Ag in place of one Al atom in the top plane of the Al/Co-terminated CoAl(110) surface by RPBE on rescaled rev-vdW-DF2 geometries (remark: the same calculation in rev-vdW-DF2 missed its lab check on pure metals) => substitution energy (Ag taken from solid Ag, Al returned to solid Al) 1.81 eV, segregation energy (from the like site 4.1 Å deep, negative if this site is favored) -1.08 eV